Computed values

| Formula | Theory | Result |
|---|---|---|
| PrCd(111)/MgB9N(0001) interface | r²SCAN+rVV10 | smallest cross-interface atomic separation 2.57 angstrom; potential step due to the interface dipole -1.22 eV |
| TiN(100)/HoN(100) interface | r²SCAN+rVV10 | smallest cross-interface atomic separation 2.43 angstrom; potential step due to the interface dipole 0.0500 eV |
| Pm-3m MgPd(110) on I-43d Bi4Si3O12(110) | r²SCAN+rVV10 | smallest cross-interface atomic separation 1.95 angstrom; potential step due to the interface dipole -0.0232 eV |
| Pt(111)/rhombohedral Al2O3(0001) interface | r²SCAN+rVV10 | smallest cross-interface atomic separation 2.48 angstrom; potential step due to the interface dipole 1.56 eV |
| ZnIn2Se4(100)/Si(100) interface | r²SCAN+rVV10 | smallest cross-interface atomic separation 2.29 angstrom; potential step due to the interface dipole 0.760 eV |
| TiO2(101) (I4_1/amd)/SiO2(110) (I-42d) interface | r²SCAN+rVV10 | smallest cross-interface atomic separation 1.65 angstrom |
| Ni3P(110)/BaS(100) interface | r²SCAN+rVV10 | smallest cross-interface atomic separation 2.36 angstrom; potential step due to the interface dipole 2.04 eV |
| YMg(110)/La2Hf2O7(110) interface | r²SCAN+rVV10 | smallest cross-interface atomic separation 2.17 angstrom; potential step due to the interface dipole 1.67 eV |
| VN(100)/CsCuO(110) interface | r²SCAN+rVV10 | smallest cross-interface atomic separation 3.28 angstrom; potential step due to the interface dipole 1.85 eV |
| Fm-3m Al(110) on I-42d CuGaS2(101) | r²SCAN+rVV10 | smallest cross-interface atomic separation 2.24 angstrom; potential step due to the interface dipole -0.420 eV |
| Pd2Si(0001)/hexagonal GaN(0001)A interface | r²SCAN+rVV10 | smallest cross-interface atomic separation 1.79 angstrom; potential step due to the interface dipole 1.25 eV |
| Pt(100)/tetragonal BaTiO3(100) interface | r²SCAN+rVV10 | smallest cross-interface atomic separation 2.10 angstrom; potential step due to the interface dipole 1.18 eV |
| PrCd(110)/Mg2Ge(110) interface | r²SCAN+rVV10 | smallest cross-interface atomic separation 2.79 angstrom; potential step due to the interface dipole -0.326 eV |
| P4/mmm TiAl(110) on C2/m As2Te3(100) | r²SCAN+rVV10 | smallest cross-interface atomic separation 2.43 angstrom; potential step due to the interface dipole -0.298 eV |
| NiSi2(111)/BP(111)B interface, lattice match 2 | r²SCAN+rVV10 | smallest cross-interface atomic separation 1.87 angstrom; potential step due to the interface dipole -0.441 eV |
| Zr5Si3(10-10)/LaOCl(001) interface | r²SCAN+rVV10 | smallest cross-interface atomic separation 2.61 angstrom; potential step due to the interface dipole 0.385 eV |